Calculated properties

monoclinic hafnia (P2$_1$/c, no. 14), C$_\text{O}$, 4-fold Hf-coordinated O site, mean distance 2.20 Å, total magnetic moment 1 μB for q = -1 and 0 μB for q = -2 by r²SCAN + one-dimensional multiphonon theory with HSE06 coupling (remark: one charge is never the lowest (negative U); such values missed their lab check badly, and real capture can be far faster) → direct multiphonon capture cross-section at 300 K (electron capture at charge -1) 3.7e-22 cm²
4H-SiC (P63mc), Pt on Si's site, on the hexagonal site of Si, net spin 0 μB at charge +2 and 1 μB at charge +1 by HSE06 + one-dimensional multiphonon theory (remark: such values missed their lab check badly, and real capture can be far faster) → direct multiphonon capture cross-section at 300 K (hole capture at charge +1) 2.1e-19 cm², direct multiphonon capture cross-section at 150 K (hole capture at charge +1) 3.1e-20 cm², direct multiphonon capture cross-section at 450 K (hole capture at charge +1) 5.8e-19 cm², direct multiphonon capture coefficient at 300 K (hole capture at charge +1) 2e-12 cm³/s, activation energy of the capture cross-section near 300 K (hole capture at charge +1) 0.07 eV
wurtzite GaN (P63mc), interstitial Mo, net spin 2 μB at charge +2 and 1 μB at charge +1 by r²SCAN + one-dimensional multiphonon theory with HSE06 coupling (remark: the carrier changes its orbital on the way; from an extrapolated curve; such values missed their lab check badly, and real capture can be far faster) → direct multiphonon capture cross-section at 300 K (hole capture at charge +1) 2.1e-24 cm²